{"compound": "splitting of COH* into OH* + C* on Si-terminated ZrSi2(021) (c < a < b axis setting)", "method": "optB88-vdW//rev-vdW-DF2", "remark": "the same calculation in rev-vdW-DF2 missed its lab check", "Ea from the adsorbed reactant [eV]": 0.30}
{"compound": "wurtzite AlN", "system": "carbon at the nitrogen position neighboring zinc at the aluminum position, charge -1, spin 1/2, about C3v symmetry, nucleus: Al with 3 N at 1.89 to 1.92 Å and 1 C at 1.91 Å, 1.91 Å from the atom with the most spin, mean of 3 alike", "method": "PBEsol on HSE06 geometries", "²⁷Al CQ [MHz]": -7.93, "integrated spin magnetization in the atom's Voronoi volume [electrons]": 0.011}
{"compound": "ferroelectric orthorhombic HfO2", "system": "hydrogen at an interstitial site neighboring the oxygen self-interstitial, charge -3, C1 symmetry, atom: the defect's O, with 3 Hf, 4 O and 1 H as neighbours", "method": "r²SCAN", "ωE (stiffest axis, all other atoms clamped) [cm^-1]": 674, "Einstein wavenumber along the intermediate principal axis (all other atoms fixed) [cm^-1]": 607, "ν̃_E (softest axis, all other atoms fixed) [cm^-1]": 465}
{"compound": "N dangling bond bonded to two Si, close to the interface of Si3N4 on polar Al0.25Ga0.75N faces", "system": "amorphous Si3N4 on Al0.25Ga0.75N(000-1) (N face), interface no. 2, 4.6 Å from the interface into the Si3N4", "method": "TASK", "remark": "one site in one model; shallow levels aren't counted; the defect moves or rebonds away from this site", "charge state with minimum formation energy at the Al0.25Ga0.75N VBM [e]": 1, "lowest-energy charge state with the Fermi level at the Al0.25Ga0.75N CBM [e]": -1}
{"compound": "dissociation of adsorbed SiH2Cl2 into adsorbed SiH2Cl and Cl on the Co/Si-terminated CoSi2(110) surface", "method": "rev-vdW-DF2", "remark": "this method missed its lab check; it probably has a faster way to split", "Ea from the adsorbed reactant [eV]": 0.43, "transition-state energy referenced to the vapour-phase reactant [eV]": 0.00}
{"compound": "bare (001) surface of the monoclinic polymorph of ZrO2", "system": "ordered monolayer of the sulfonic acid C6H6O3S (R-SO3H → RSO3* + H*, R = phenyl, H* on a surface anion), 2.48 molecules/nm², 2 per cell", "method": "rev-vdW-DF2", "remark": "includes a rearrangement of the surface", "⟨N_bonds⟩ (molecule–surface) [per molecule]": 2.5, "average O(molecule)–Zr(surface) bond distance [Å]": 2.36}
{"compound": "c-In2O3", "system": "carbon at the oxygen position neighboring titanium at the indium position, charge +2, spin 1/2, on the In site with 6 O at a mean 2.19 Å, about C1 symmetry, nucleus: O with 4 In at 2.11 to 2.25 Å, 3.45 Å from the atom with the most spin", "method": "HSE", "isotropic hyperfine interaction with the oxygen-17 nucleus [MHz]": -10.1, "anisotropic part b of the ¹⁷O hyperfine interaction (A∥ = a_iso + 2b) [MHz]": -3.75, "nuclear quadrupole coupling constant of ¹⁷O [MHz]": 1.79, "asymmetry parameter of the electric-field-gradient (EFG) tensor": 0.50, "integrated spin magnetization in the atom's Voronoi volume [electrons]": 0.024, "s-projected spin magnetization within the atom's PAW sphere [electrons]": 0.001}
{"compound": "tetragonal BaTiO3", "space_group": "P4mm", "system": "Pb on Ti's site, with the pure elements as reservoirs", "method": "rev-vdW-DF2 with HSE06 band edges", "remark": "the perfect host is probably unstable at 0 K; not checked against measurements", "energy of defect formation with the Fermi level at the gap centre [eV]": 7.73, "preferred defect charge q with the electron chemical potential at mid-gap [e]": 0.00}
{"compound": "N vacancy near the amorphous Al2O3/amorphous Si3N4 interface", "system": "3-coordinated site (all Si) in amorphous Si3N4, 5.2 Å away from interface 2", "method": "HSE", "remark": "one site in one model; this method missed its lab check", "Fermi contact coupling of 29Si at the atom carrying the most spin, charge state 0 [MHz]": -662.1}
{"compound": "amorphous InGaZnO_x (In/Ga/Zn molar ratio 1/2/1)", "system": "O atom (bonded to 2 Ga and 1 Zn; to 3 Ga and 1 Zn without the defect; 2.79 Å from the defect) at an O vacancy with one H 3.9 Å away (charge -1; as H on metal; the missing O was bonded to 1 In and 2 Ga; the metals nearest to the vacant site are In at 1.4 Å, Ga at 1.7 Å, Zn at 2.2 Å, Ga at 2.8 Å and Zn at 3.6 Å)", "method": "r²SCAN", "remark": "such values missed their lab check; a learned potential made the glass; metals trap two of the electrons, and in HSE06 such forms are almost never as stable as charge +1", "oxygen-17 quadrupolar coupling C_Q [MHz]": 4.67, "EFG tensor asymmetry": 0.36}
{"compound": "rhodium (111) surface, bare before adsorption, with 5.4 × 10¹⁴ Br atoms/cm² adsorbed", "system": "reaction Br(g) → Br(surface), 0.75 nm² supercell", "method": "RPBE//r2SCAN+rVV10", "remark": "r2SCAN+rVV10 missed its lab check; r2SCAN+rVV10's magnetism here may be an artefact", "mean reaction energy between zero coverage and this coverage [eV]": -2.60}
{"compound": "BAs", "space_group": "F-43m", "system": "cleavage on the (111) plane, cut between atomic planes 2.07 Å apart, with B outermost on one side and As on the other", "method": "PBEsol on rescaled r2SCAN geometries", "remark": "not checked against measurements", "maximum traction under rigid separation (estimated at the r2SCAN peak-traction opening) [GPa]": 31.8}